With optB86b-vdW, we obtain for HfTa4C5 [R-3m] a density of states within about 0.4 eV of the Fermi level of 0.287 states/eV per atom.
Calculations on a Cl-on-O substitution (Cl_O) in CuO [P42/mmc, #131] (25% Cl doping, +1% biaxial strain in the (001) plane) with PBE+D3(BJ) yield a density of states within about 0.4 eV of the Fermi level of 0.619 states/eV per atom.
Experimentally, MnTe (P63/mmc) has an ordered moment of 5 μB (NiAs type, for Mn). With DFT-LDA, we obtain for α-MnTe [P63/mmc, #194] (remark: not the ground state) a density of states within about 0.4 eV of the Fermi level of 0.939 states/eV per atom, a spin polarisation near the Fermi level of -28.63 % and a largest spin moment on one atom of 3.534 μB.
With GGA-PBE, we obtain for a neutral Pt-on-Pd antisite defect (Pt_Pd) in GePdPtSi [Pmc21, #26] (32-atom supercell) a density of states within about 0.4 eV of the Fermi level of 0.279 states/eV per atom.